DFT results

Compound  Space group  Functional  Formation enthalpy [eV/atom]
orthorhombic PtGa2Al6  #71  r2SCAN  -0.34